{"compound": "BN (boron nitride)", "space_group": "F-43m", "system": "nitrogen-site carbon complexed with boron-site beryllium, charge -1, spin 1/2, about C3v symmetry, nucleus: B with 4 N at 1.56 to 1.57 Å, 2.85 Å from the atom with the most spin, mean of 3 alike", "method": "r2SCAN on HSE06 geometries", "¹¹B quadrupolar coupling constant C_Q [MHz]": -0.11, "N↑ − N↓ in the atom's Voronoi cell [electrons]": -0.002}